DFT results

[r²SCAN+rVV10] film of CdF2(110) on ZnO(11-20), fit 3: separation work = 1.00 J m⁻², shortest interatomic distance across the interface = 2.01 Å, interfacial dipole shift = -0.405 eV
[r²SCAN+rVV10] Li(110) on N-terminated ε-Fe2N-structured Ta2N(0001): ideal work of separation (W_sep) = 2.58 J m⁻², effective work of adhesion min(W_sep, 2γ_metal) = 1.10 J m⁻², Young's contact angle = 0 °, interfacial distance = 1.17 Å
[r²SCAN+rVV10] film of Ba4Sb2O(101) on BaTe(100): separation work = 0.539 J m⁻², shortest interatomic distance across the interface = 3.38 Å, interfacial dipole shift = -0.738 eV
[r²SCAN+rVV10] film of Pd3S(111) on Ti2AlN(0001): separation work = 4.80 J m⁻², shortest interatomic distance across the interface = 2.47 Å, work function of the film minus that of the substrate = -0.209 eV
[r²SCAN+rVV10] Cu(111) on rhombohedral perovskite-structured LaAlO3(10−10) (remark: this method failed a lab check: a work of adhesion's change between two substrates): ideal work of separation (W_sep) = 0.960 J m⁻², effective work of adhesion min(W_sep, 2γ_metal) = 0.958 J m⁻², Young's contact angle = 119 °
[r²SCAN+rVV10] film of Ta2Si(101) on V3B2(110): separation work = 5.26 J m⁻², shortest interatomic distance across the interface = 2.10 Å, work function of the film minus that of the substrate = -1.29 eV
[r²SCAN+rVV10] film of AlAs(110) on ZnF2(100): separation work = 1.48 J m⁻², shortest interatomic distance across the interface = 1.76 Å, interfacial dipole shift = 0.0870 eV
[r²SCAN+rVV10] Pm-3m HoTl(111) on Fm-3m Cu(111): separation work = 2.33 J m⁻², shortest interatomic distance across the interface = 2.62 Å, work function of the film minus that of the substrate = -0.738 eV